cubic Sm₂Si₂O₇ (space group Fd-3m, #227); r²SCAN; ΔH_f: -3.22 eV atom⁻¹
tetragonal LuHfIr₂ (space group P4/mmm, #123); r²SCAN; net spin moment: 0.00 μB per atom